First-principles data

GeB₂Se₄ (I422)
functional: r2SCAN
hole mass (harmonic mean over directions): 0.389 m_e

La2CrMoO8 (C2)
functional: r2SCAN
remark: doubtful
hole mass (harmonic mean over directions): 4.677 m_e
shear modulus (Hill average): 34.26 GPa
Young's modulus (Hill average): 94.43 GPa
highest zone-centre vibration of the computed cell: 891.6 cm⁻¹
largest spin moment on one atom: 1.613 μB
Poisson's ratio (Hill average): 0.378

Ga₃AlSb₂As₂ (Amm2)
functional: mBJ
hole mass (harmonic mean over directions): 0.155 m_e

InAlO₃ (R32)
functional: mTASK
remark: doubtful
hole mass (harmonic mean over directions): 1.258 m_e

Zn₄SiGeO₈ (F4̄3m)
functional: PBEsol+U
remark: doubtful
hole mass (harmonic mean over directions): 1.262 m_e

Mg₃InAlS₆ (R3m)
functional: AK13
hole mass (harmonic mean over directions): 1.154 m_e

SrSnS₃ (R3̄c)
functional: PBEsol
hole mass (harmonic mean over directions): 0.438 m_e

Zn₄SSe₂Te (I4̄2m)
functional: r2SCAN+rVV10+SOC
hole mass (harmonic mean over directions): 0.302 m_e